According to PBEsol, GeMg₂Tc₃ [P6₃/mmc] has a volume per atom of 16.0 Å³ per atom.

At the r2SCAN level, AlHg [P4/nmm] shows a volume per atom of 19.7 Å³ per atom.

According to r2SCAN, AlAu₄Be₂Ir₂ [I4/mmm] has a G-modulus of 57 GPa and a modulus of elasticity of 155 GPa.

At the r2SCAN level, the (1 1 0) surface of AlBeGaGeN₄ [Pc] shows a specific surface energy of 1.94 J/m^2.

According to RPA, on RPBE's structures, the (0 0 1) surface of CNTi₂ [P4/nmm] (sites: 1) has an E_ads(H) from the RPA of 0.73 eV.

According to PBEsol, the (0 1 2) surface of GaSnY₂ [P2₁/m] has an electron work function of 3.83 eV.

At the a learned potential, on slabs that it relaxed and DFT didn't level, B₈Hg₉Pr₄Rh₁₂Ru₃ [P6̄2m] shows a weighted surface energy ⟨γ⟩ from the Wulff construction (slabs optimised with an ML potential, not with DFT) of 1.25 J/m^2, a fractional contribution of the dominant facet family to the Wulff surface area, using MLFF-relaxed rather than DFT-relaxed slabs of 49 %, a flatness of the equilibrium crystal shape from slabs relaxed with a machine-learning potential rather than DFT of 2.02, an elongation of the Wulff polyhedron based on surface slabs relaxed by a machine-learned force field instead of DFT of 1 and a Wulff shape sphericity (MLIP-relaxed slabs, no DFT relaxation) of 0.83.

According to r2SCAN, WRu6Si [P-6m2] has an E_f of -0.04 eV/atom.

According to r2SCAN, Co₂Si₂Y [I4/mmm] has a volume per atom of 14.4 Å³ per atom.

According to MS2, Ba₄Nb₂O₉ [P321] has an E_f of -3.00 eV/atom.

At the r2SCAN+rVV10 level, Ga₃GeSe₃ [R3m] shows a net magnetic moment μ of 0.00 μ_B/atom.

According to r2SCAN, a neutral O vacancy in TiGeO4 [Cmmm] (O-rich) has an E_form of 4.51 eV.

At the PET-MAD level, the (011) surface of Ni26Pt5AuGe29Si2B [Pm] shows a machine learning force field (MLFF) energy of nondissociative H₂O adsorption at MLFF-relaxed geometries of -0.39 eV.

At the r2SCAN+rVV10 level, KO₇P₂Rh [P2₁/c] shows a ρ_calc of 3.71 g/cm³, a decomposition energy (negative if stable) of -33 meV/atom and an atomization energy per atom of 5.19 eV/atom.

At the r2SCAN level, the (111) surface of Mg5Zn11O(OH)15F15 [P1] shows a specific surface energy of 0.61 J/m^2.

According to r2SCAN, Nb₈O₁₂Rb₃ [I4/mmm] has a theoretical VBM–CBM gap of 0.00 eV.

At the r2SCAN level, AsB₂Hf₄Te [Pmma] shows an E_f of -0.89 eV/atom.

At the r2SCAN level, the (101̄2) surface of NiP₂Zr₂ [P6₃/mmc] (no spin) shows an electron work function of 3.57 eV.

At the r2SCAN level, the (0 1 2) surface of N₂O₆Sc₇ [Cmcm] shows a specific surface energy of 1.57 J/m^2.

At the r2SCAN+rVV10 level, F₇HfNi [P2₁] shows an E_f of -3.11 eV/atom.

At the r2SCAN level, HfTi2TaNbC4N [Cm] shows a decomposition energy (negative if stable) of 44 meV/atom and an electronic density of states at the Fermi level N(EF) of 0.28 per eV per atom.

According to r2SCAN+rVV10, the (1 0 0) surface of Cs₁₂F₁₆HfSiTe₂ [P4/mmm] (remark: the crystal distorts in a learned potential) has an ionization potential (semilocal DFT) of 2.04 eV and an electron affinity at the semilocal level of -0.67 eV.

At the r2SCAN level, the (0 0 1) surface of AuMo₂Ti [P4₂/mmc] (remark: on (001), with the saddle 0.79 eV below the gas) shows a ΔE‡_diss from H₂O(g) (r²SCAN) of 0.00 eV.

At the r2SCAN+rVV10 level, Ga₉K₇S₁₆ [P1̄] shows a net magnetic moment μ of 0.00 μ_B/atom.